FeAs2 (Pnnm) by HSE06+SOC -> intrinsic Seebeck coefficient at 600 K 391 uV/K, intrinsic Seebeck coefficient at 900 K 245 uV/K
bismuth oxybromide (001) on strontium disulfide (001) by r²SCAN+rVV10 with HSE06 band edges (remark: this method missed its lab check) -> E_c(film) - E_c(substrate) -2.03 eV